r2SCAN+rVV10 gives orthorhombic K3Mn2H2Cl5 (space group Immm, orthorhombic) a largest atomic moment of 3.82 μB, a magnetisation of 0.00 T and a lead of parallel spins over the best other order of -65 meV per magnetic atom.
r2SCAN predicts that orthorhombic Zr3Fe2Ge2Si (space group Cmcm, orthorhombic) has a shear modulus of 81 GPa and a Young's modulus of 203 GPa.
r2SCAN predicts that the (001) surface of KLi2Ti4Si8O24 (space group P-1) has a work function of 4.3 eV.
r2SCAN predicts that body-centered cubic elemental sodium has a formation energy of 0.0 eV per atom.
r2SCAN+U, with Er³⁺ and U = 5 eV predicts that monoclinic Ca2ErTaO6 (space group Pc, monoclinic) (U: 5, valence: 3) has a position of the highest filled 4f level by r2SCAN+U of -2.8 eV and a position of the lowest empty 4f level by r2SCAN+U of 5.6 eV.
a learned potential (on structures that it relaxed and DFT didn't) predicts that orthorhombic ordered Cd0.5Zn0.5O (space group Pna21, orthorhombic) (ion: O, by: vacancy, directions: 3) has a migration barrier for O by vacancies in all three directions, by a learned potential of 1.12 eV.
r2SCAN+rVV10 gives cubic Cs2Sn2O3 (space group I213, cubic) a density of 5.18 g/cm³, an energy above competing phases of -47 meV/atom and a cohesive energy of 4.06 eV/atom. As measured, Cs2Sn2O3 (orthorhombic, Pnma) has a density of 4.84 g/cm³.
r2SCAN+rVV10 gives the (01-1) surface of KV3Te3 (space group P-1) a surface energy of 0.3 J/m².
r2SCAN+rVV10 predicts that tetragonal CaSnN2 (space group I-42d, tetragonal) has a density of 4.99 g/cm³, an energy above competing phases of 74 meV/atom and a cohesive energy of 4.43 eV/atom.
OFR2 predicts that RhPtSb2 (space group P-6m2) has a volume of 20 Å³ per atom.
HSE06 gives monoclinic SrBiNiTaO6 (space group Pc, monoclinic) a net magnetic moment of 0.0 μB per atom.
r2SCAN+rVV10 gives the orthorhombic Rb2InAsTe(110) surface (space group Pbcm, orthorhombic) an ionization potential of 2.6 eV.
r2SCAN predicts that rhombohedral Mn2Co8Ir10B (space group R-3m, rhombohedral) has a bulk modulus of 254 GPa.
r2SCAN predicts that trigonal Cu9Pb2Sn8 (space group P-3m1, trigonal) has a bulk modulus of 71 GPa.
the study of adsorption in the RPA (on RPBE's orbitals and structures) gives the tetragonal Mg2HfPd2(001) surface (space group I4/mmm, tetragonal) (sites: 2) an energy of H on one atom less that at its best other site, in the RPA of 0.34 eV and an energy of CO on one atom less that at its best other site, in the RPA of 0.26 eV.
r2SCAN predicts that cubic K4Ge3Si20 (space group Pm-3n, cubic) has a shear modulus of 55 GPa and a Young's modulus of 133 GPa.
r2SCAN gives Mg4S5Cl6 (space group P-1) a formation energy of -1.5 eV per atom.
an optimally tuned hybrid with spin-orbit coupling predicts that hexagonal aluminium monotelluride (space group P63/mmc, hexagonal) has a calculated band gap of 1.8 eV.
DD-RSH-CAM predicts that tetragonal magnesium dicarbide (space group P42/mnm, tetragonal) has a calculated band gap of 4.8 eV.
r2SCAN gives tetragonal NaPb (space group P4/mmm, tetragonal) a formation energy of -0.2 eV per atom. Measurements on NaPb (I41/acd) find a formation enthalpy of -11 kcal/mol (298 K).
r2SCAN+rVV10 gives rhombohedral Y7N6F2 (space group R-3m, rhombohedral) a formation energy of -2.4 eV per atom.
r2SCAN gives tetragonal BaAg2SiTe4 (space group I-42m, tetragonal) a density of 5.72 g/cm³, an energy above competing phases of 8 meV/atom and a cohesive energy of 3.32 eV/atom.
HSE06 gives orthorhombic W3Te2Se4 (space group Cmcm, orthorhombic) a calculated band gap of 1.2 eV.
HSE06+D3 predicts that LaGeSe3 (space group R-3) has a net magnetic moment of 0.0 μB per atom.